First-principles data

Within r2SCAN, Be1 O4 Rb1 V1 in F-43m is found to have a mass density of 3.10 g/cm3, a decomposition energy (negative if stable) of -15 meV per atom and a cohesive energy E_c of 5.62 eV/atom.
gamma-titanium aluminide was studied in r2SCAN, where its mass density equals 3.87 g/cm3, its decomposition energy (negative if stable) equals -21 meV per atom, its cohesive energy E_c equals 4.58 eV/atom and its DOS at the Fermi level equals 0.78 per eV per atom. Experimentally, TiAl (L1_0, P4/mmm) has a cohesive energy of 4.51 eV per atom. Experimentally, TiAl (γ, P4/mmm) has a density of 3.7 g/cm³.